Simulation summary

According to vdW-DF2, Au5Se (P-62m) has a DOS near E_F (about ±0.2 eV) of 0.220 states/eV per atom.

At the optB86b-vdW level, WPd₃ (I4/mmm, tetragonal) (under 5 GPa) shows a DOS near E_F (about ±0.2 eV) of 0.662 states/eV per atom and an average Fermi velocity of 3.909 10⁵ m/s.

At the hybrid DFT (HSE06) level, Rb₂ZrF₄Cl₂ (C2/m, monoclinic) shows a heat of formation of -3.08 eV per atom.

At the hybrid DFT (HSE06) level, AlRhF₆ (R3̄, rhombohedral) shows a single-crystal elastic constant C13 of 39.19 GPa, a single-crystal elastic constant C33 of 132.8 GPa, a single-crystal elastic constant C44 of 76.96 GPa, an isotropic Poisson ratio (VRH) of 0.100, a longitudinal wave speed c_L in a polycrystal of 5.054 km s⁻¹ and an aggregate shear-wave velocity V_S of 3.370 km s⁻¹.